| Formula | Space group | Functional | Result | experimental value |
|---|---|---|---|---|
| Ge1 Ti1 | Cmcm | r2SCAN | resistivity at 300 K (a) 41 μΩ cm; resistivity at 300 K (b) 42 μΩ cm; resistivity at 300 K (c) 35 μΩ cm | Ge1 Ti1 (Pnma): resistivity 152.2 μΩ cm (298 K) |
| Ag2 La1 | Imma | r2SCAN | resistivity at 300 K (a) 38 μΩ cm; resistivity at 300 K (b) 53 μΩ cm; resistivity at 300 K (c) 46 μΩ cm | - |
| Pd3 Te2 | R32 | r2SCAN | resistivity at 300 K (a) 18 μΩ cm; resistivity at 300 K (c) 18 μΩ cm | - |
| low-temperature phase manganese bismuth | - | PBEsol | resistivity at 300 K (a) 16 μΩ cm; resistivity at 300 K (c) 13 μΩ cm | resistivity 55 μΩ cm (low-temperature phase, NiAs type, single crystal, 298 K) |